Computed values

We ran r2SCAN+rVV10 on amorphous Sn50Si30Ge20 oxide (remark: a learned potential made the glass; this method failed its lab check; its conductivities tend to be low) and found that its Allen-Feldman thermal conductivity at 300 K is 0.612 W/(m K) and its thermal diffusivity at 300 K is 0.285 mm²/s.

We ran r2SCAN+rVV10 on glassy Ge44Ga20Se36 (remark: a learned potential made the glass; this method failed its lab check; its conductivities tend to be low) and found that its Allen-Feldman thermal conductivity at 300 K is 0.271 W/(m K) and its thermal diffusivity at 300 K is 0.172 mm²/s.

We ran r2SCAN+rVV10 on glassy 34.2Ta2O5-45.6SiO2-20.1HfO2 (mol%) (remark: a learned potential made the glass; this method failed its lab check; its conductivities tend to be low) and found that its Allen-Feldman thermal conductivity at 300 K is 0.629 W/(m K) and its thermal diffusivity at 300 K is 0.312 mm²/s.

When glassy 36.1La2O3-31.3HfO2-23.1ZrO2-9.5SiO2 (mol%) is calculated with r2SCAN+rVV10 (remark: a learned potential made the glass; this method failed its lab check; its conductivities tend to be low), the Allen-Feldman thermal conductivity at 300 K is 0.724 W/(m K) and the thermal diffusivity at 300 K is 0.326 mm²/s.

When glassy 38.9Ta2O5-61.1TiO2 (mol%) is calculated with r2SCAN+rVV10 (remark: a learned potential made the glass; this method failed its lab check; its conductivities tend to be low), the Allen-Feldman thermal conductivity at 300 K is 0.779 W/(m K) and the thermal diffusivity at 300 K is 0.329 mm²/s.

When glassy 30.7Al2O3-45.8SiO2-14.4TiO2-9.2BaO (mol%) is calculated with r2SCAN+rVV10 (remark: a learned potential made the glass; this method failed its lab check; its conductivities tend to be low), the Allen-Feldman thermal conductivity at 300 K is 0.940 W/(m K) and the thermal diffusivity at 300 K is 0.461 mm²/s.

When glassy Si0.69La0.21Al0.1O0.738N0.738 is calculated with r2SCAN+rVV10 (remark: a learned potential made the glass; this method failed its lab check; its conductivities tend to be low), the Allen-Feldman thermal conductivity at 300 K is 0.866 W/(m K) and the thermal diffusivity at 300 K is 0.433 mm²/s.

We ran r2SCAN+rVV10 on amorphous Al51Si49 oxynitride with 43% N (remark: a learned potential made the glass; this method failed its lab check; its conductivities tend to be low) and found that its Allen-Feldman thermal conductivity at 300 K is 1.29 W/(m K) and its thermal diffusivity at 300 K is 0.597 mm²/s.

When amorphous Si60N40 at 2.467 g/cm³ is calculated with r2SCAN+rVV10 (remark: a learned potential made the glass; this method failed its lab check; its conductivities tend to be low), the Allen-Feldman thermal conductivity at 300 K is 0.912 W/(m K) and the thermal diffusivity at 300 K is 0.512 mm²/s.

When glassy As39Ge6Te55 is calculated with r2SCAN+rVV10 (remark: a learned potential made the glass; this method failed its lab check; its conductivities tend to be low), the Allen-Feldman thermal conductivity at 300 K is 0.130 W/(m K) and the thermal diffusivity at 300 K is 0.105 mm²/s.

We ran r2SCAN+rVV10 on amorphous Al68Ba32 oxide (remark: a learned potential made the glass; this method failed its lab check; its conductivities tend to be low) and found that its Allen-Feldman thermal conductivity at 300 K is 0.711 W/(m K) and its thermal diffusivity at 300 K is 0.365 mm²/s.

We ran r2SCAN+rVV10 on glassy As25Ge7Sb6Te62 (remark: a learned potential made the glass; this method failed its lab check; its conductivities tend to be low) and found that its Allen-Feldman thermal conductivity at 300 K is 0.135 W/(m K) and its thermal diffusivity at 300 K is 0.113 mm²/s.